Simulation summary

C₃₀H₂₄CuN₆O₁₀S₂ (P1̄) was studied in HSE, where its maximum absolute local magnetic moment on Cu (atomic-sphere integration) equals 0.72 Bohr magnetons.
In₃Ni₅RhSn₃ (Pmm2) was studied in r²SCAN, where its real part of the relative permittivity at 633 nm equals -6.2 and its ε″(633 nm) equals 13.
Mo3Te4Se2 (P-6m2) was studied in r2SCAN+rVV10, where its number of electrons in occupied 4d states per Mo atom equals 5.4, its band center ε_4d − E_VBM of occupied Mo states equals -2.51 eV, its number of electrons in occupied 5s states per Te atom equals 1.8, its band center ε_5s − E_VBM of occupied Te states equals -11.25 eV, its number of electrons in occupied 5p states per Te atom equals 4.1 and its band center ε_5p − E_VBM of occupied Te states equals -3.04 eV.
Within r2SCAN+rVV10, Cl₆GeK₂Pb (R3) is found to have a Ge–Cl nearest-neighbor distance of 2.47 Å, a Pb–Cl nearest-neighbor distance of 2.73 Å and a K–Cl nearest-neighbor distance of 3.08 Å.
TiP₂O₇ (titanium diphosphate) (Pa3̄) was studied in GW (G0W0 from r2SCAN), where its theoretical direct band gap equals 5.51 eV, its VBM quasiparticle weight Z equals 0.74 and its quasi-particle pole strength at the conduction band bottom equals 0.72.
Within r²SCAN, La₃Rh₄Zn₇ (C2/m) is found to have a number of electrons in occupied 3d states per Zn atom of 10 and a centre of gravity of the occupied Zn 3d states with respect to the Fermi energy of -7.38 eV.
Br₇Cs₂Sn₂Tl (I4/mmm) was studied in r2SCAN+rVV10, where its energy above the convex hull equals 60 meV atom⁻¹, its cohesive energy per atom equals 3.00 eV atom⁻¹, its ρ equals 4.43 g cm⁻³ and its formation energy with SOC equals -1.206 eV atom⁻¹.
Cl₃La₂O₄Ta (Pmmn) was studied in r2SCAN shifted to the HSE06 gap, where its n∞ equals 1.97, its high-frequency dielectric constant equals 3.87, its real part of the complex refractive index at 589 nm equals 2.01, its long-wavelength refractive-index anisotropy equals 0.053, its birefringence at a wavelength of 589 nm equals 0.057 and its Abbe's number equals 37.
Within r2SCAN+U, Mn₃NiO₈Zn₂ (C2/m) is found to have a stiffness matrix element C46 of 21.8 GPa.
As₂BaZr (R3m) was studied in r2SCAN+rVV10, where its small-sphere absorption in water over the 400–700 nm range equals 13 μm²/μm³ and its small-sphere absorption in water over the 700–1350 nm range equals 5.4 μm²/μm³.
MoCoGa (I4mm) was studied in r²SCAN, where its B0 equals 191 GPa.
Au₂In₅Mg₄ (P2/m) was studied in r²SCAN, where its mean atoms-in-molecules (AIM) charge on Mg equals 1.56 e, its mean atoms-in-molecules (AIM) charge on Au equals -1.74 e and its mean atoms-in-molecules (AIM) charge on In equals -0.55 e.
Within r2SCAN with spin–orbit coupling, Cl₂Cu₂FrI (P2₁/m) is found to have a valence-band spin splitting Δv of 0.00 meV, a valence-band spin-splitting strength αv of 0.00 eV Å, a conduction-band spin splitting Δc of 0.00 meV and a conduction band spin splitting parameter αc of 0.00 eV Å.
Within r²SCAN, B₄CoMg (Pbam) is found to have an elastic shear modulus of 164 GPa, a Young's modulus E of 391 GPa, a Poisson's ratio (μ) of 0.19, a ρ of 4.17 g cm⁻³, a bulk modulus of 208 GPa and an AU of 0.24.
Within r²SCAN, NaNd₂O₆Ru (P2₁/c) is found to have a stiffness matrix element C46 of -1.1 GPa.
BIrMgRh₂ (P4/mmm) was studied in r²SCAN, where its Im ε_inter at ħω = 0.5 eV equals 27, its Im ε_inter at ħω = 0.75 eV equals 28, its Im ε_inter at ħω = 1 eV equals 23, its Im ε_inter at ħω = 1.25 eV equals 16, its Im ε_inter at ħω = 1.5 eV equals 20 and its Im ε_inter at ħω = 2 eV equals 28.
MoNi₃P₂ (Pmc2₁) was studied in r²SCAN, where its real part of the relative permittivity at 633 nm equals 6.0 and its ε″(633 nm) equals 21.
Within r²SCAN, Ge₂PrRu₂ (I4/mmm) is found to have an Im ε_inter at ħω = 0.5 eV of 30, an Im ε_inter at ħω = 0.75 eV of 30, an Im ε_inter at ħω = 1 eV of 16, an Im ε_inter at ħω = 1.25 eV of 12, an Im ε_inter at ħω = 1.5 eV of 11 and an Im ε_inter at ħω = 2 eV of 16.
Cu₄Sn₄Zr₃ (Immm) was studied in r²SCAN, where its reflectance at a wavelength of 450 nm equals 51 %, its reflectance at a wavelength of 550 nm equals 53 %, its reflectance at a wavelength of 633 nm equals 51 % and its reflectance at a wavelength of 650 nm equals 51 %.
CuOPdSe (P4/nmm) was studied in r²SCAN, where its number of electrons in occupied 4p states per Se atom equals 3.4 and its centre of gravity of the occupied Se 4p states with respect to the Fermi energy equals -5.28 eV.
Within r²SCAN, CuPd₅Ti₄ (P4/mmm) is found to have a ΔEf of -0.48 eV atom⁻¹.
SrCuCrTe3 (P21/m) was studied in r2SCAN+rVV10, where its largest on-site spin moment (sphere-integrated) equals 3.19 Bohr magnetons.
Within r2SCAN+rVV10, BiGeS₅Sr₂ (Cmc2₁) is found to have an EFG Vzz (Bi) of -28.7 ×10²¹ V/m², a η of the EFG at Bi of 0.08, a size of the Bi NMR quadrupolar coupling CQ of 293 MHz, a highest nuclear quadrupole resonance frequency of bismuth of 48.7 MHz, an EFG Vzz (Ge) of -7.30 ×10²¹ V/m² and a η of the EFG at Ge of 0.52.
Within r²SCAN, AgAs₃O₁₂Ti₂ (R3̄c) is found to have an electron mass m* in the basal (ab) plane of 6.0 m_e and a c-axis electron effective mass of 3.5 m_e.